DFT results

amorphous ternary oxide containing indium and zinc in a mole ratio of 1 to 2, O atom (neighbours Zn at 1.94 Å (which has 5 O), In at 2.10 Å (6 O), In at 2.14 Å (6 O), In at 2.28 Å (5 O)), defect-free, quenched sample 5, 1 eV broadening, energy scale calibrated to ZnO's measured peak
functional: LAK with a full core hole on r2SCAN geometries
remark: such values missed their lab check; a learned potential made the glass
onset of the O K-edge absorption (where the cross-section reaches 0.25 Mb): 531.83 eV
centroid of the O K-edge absorption (over 528 to 548 eV): 538.52 eV
peak energy of the O K-edge absorption (1st of 3 peaks): 533.7 eV
peak energy of the O K-edge absorption (2nd of 3 peaks): 536.5 eV
peak energy of the O K-edge absorption (3rd of 3 peaks): 540.4 eV

amorphous ternary oxide containing indium and gallium in a mole ratio of 2 to 1, O atom (of a hydroxyl; neighbours Ga at 1.91 Å (which has 4 O), Ga at 1.95 Å (5 O); H at 1.016 Å; 1.02 Å from the defect) at interstitial H (charge +1; as a hydroxyl; nearest metals Ga at 2.3 Å, Ga at 2.5 Å, In at 2.7 Å, In at 3.1 Å and In at 3.3 Å), 1 eV broadening, energy scale calibrated to ZnO's measured peak
functional: LAK with a full core hole on r2SCAN geometries
remark: such values missed their lab check; a learned potential made the glass; includes a lasting rearrangement of the glass
onset of the O K-edge absorption (where the cross-section reaches 0.25 Mb): 533.75 eV
centroid of the O K-edge absorption (over 528 to 548 eV): 540.06 eV
peak energy of the O K-edge absorption (1st of 2 peaks): 535.3 eV
peak energy of the O K-edge absorption (2nd of 2 peaks): 539.5 eV

amorphous In-Ga-Zn oxide (In:Ga:Zn = 1:3:6), O atom (neighbours Zn at 1.96 Å (which has 4 O), Zn at 1.97 Å (4 O), Ga at 2.01 Å (5 O), In at 2.13 Å (5 O)), defect-free, quenched sample 5, 1 eV broadening, energy scale calibrated to ZnO's measured peak
functional: r2SCAN with half a core hole
remark: such values missed their lab check; a learned potential made the glass
onset of the O K-edge absorption (where the cross-section reaches 0.25 Mb): 531.99 eV
centroid of the O K-edge absorption (over 528 to 548 eV): 539.13 eV
peak energy of the O K-edge absorption (1st of 4 peaks): 534.2 eV
peak energy of the O K-edge absorption (2nd of 4 peaks): 539.8 eV
peak energy of the O K-edge absorption (3rd of 4 peaks): 542.2 eV
peak energy of the O K-edge absorption (4th of 4 peaks): 546.3 eV

a-InGaZnO$_{4}$ cooled at a rate of 3 × 10¹² K/s, O atom (neighbours Ga at 1.81 Å (which has 4 O), Ga at 1.89 Å (4 O), In at 2.15 Å (6 O)), defect-free, quenched sample 5, 1 eV broadening, energy scale calibrated to ZnO's measured peak
functional: r2SCAN with half a core hole
remark: such values missed their lab check; a learned potential made the glass
onset of the O K-edge absorption (where the cross-section reaches 0.25 Mb): 532.64 eV
centroid of the O K-edge absorption (over 528 to 548 eV): 539.03 eV
peak energy of the O K-edge absorption (1st of 3 peaks): 534.7 eV
peak energy of the O K-edge absorption (2nd of 3 peaks): 537.0 eV
peak energy of the O K-edge absorption (3rd of 3 peaks): 540.9 eV